aqueous conversion of [Si(C3H2O4)(C3H3O4)(OH)(H2O)2] (octahedral, singlet, ligand bound by 3 carboxyl O, protonated at carboxyl O) to [Si(C3H3O4)2(OH)2] (tetrahedral, singlet, ligand bound by 2 carboxyl O, protonated at carboxyl O ×2), balanced by liquid water; ligand, in any protonation state: malonate
functional: r2SCAN-D4/SMD//B3LYP-D4 with no outer waters
remark: not checked against measurements
standard Gibbs energy change (ΔG°, 25 °C): -10.3 kJ/mol

the aqueous conversion of [Ba(H2PO4)(H2O)8]⁺ (tricapped trigonal prismatic, singlet, ligand bound by 1 phosphoryl O, protonated at phosphoryl O ×2) to [Ba(H2PO4)(H2O)7]⁺ (square antiprismatic, singlet, ligand bound by 1 phosphoryl O, protonated at phosphoryl O ×2), balanced by liquid water; ligand, in any protonation state: phosphate
functional: PBE0-D3(BJ)/SMD//B3LYP-D4 with no outer waters
remark: not checked against measurements
standard Gibbs energy change (ΔG°, 25 °C): -8.6 kJ/mol

the aqueous conversion of [Zr(C3H2O4)(OH)2(H2O)3] (distorted pentagonal bipyramidal, singlet, ligand bound by 2 carboxyl O) to [Zr(C3H3O4)(OH)3(H2O)2] (octahedral, singlet, ligand bound by 1 carboxyl O, protonated at carboxyl O), balanced by liquid water; ligand, in any protonation state: malonate
functional: r2SCAN-D4/SMD//B3LYP-D4 with no outer waters
remark: not checked against measurements
standard Gibbs energy change (ΔG°, 25 °C): 7.5 kJ/mol

aqueous conversion of [Ca(C2H4O7P2)(H2O)4]²⁻ (distorted pentagonal bipyramidal, singlet, ligand bound by 3 phosphoryl O, protonated at alcohol O) to [Ca(C2H4O7P2)(H2O)5]²⁻ (pentagonal bipyramidal, singlet, ligand bound by 2 phosphoryl O, protonated at alcohol O), balanced by liquid water; ligand, in any protonation state: 1-hydroxyethane-1,1-diphosphonate
functional: ωB97M-V/SMD//B3LYP-D4 with no outer waters
remark: not checked against measurements
standard Gibbs energy change (ΔG°, 25 °C): 6.1 kJ/mol